DFT results

rSCAN run on In₄Ga₂As₃P₃ (space group P1, No. 1) (remark: doubtful: it includes the strain energy of another functional's geometry) finished: energy of mixing from In2GaP3 and In2GaAs3 in the Imm2 structure = 9.305 meV/atom
DFT-LDA run on YThN2 (space group P4/mmm) finished: volume = 15.5 Å³/atom
DFT-LDA run on ordered Sc₀.₇₅Al₀.₂₅N (space group Pmmm, No. 47), C replacing N (C_N) (site 2 of 3), biaxially strained by +0.75% in the (100) plane ({110} in cubic notation), substituted fraction 1/16 (remark: doubtful: it includes the strain energy of another functional's geometry) finished: substitution energy = 4.76 eV
GGA-PBEsol run on Al₃As₂Sb (space group P3m1, No. 156) finished: lattice constant a = 4.129 Å, lattice constant c = 10.12 Å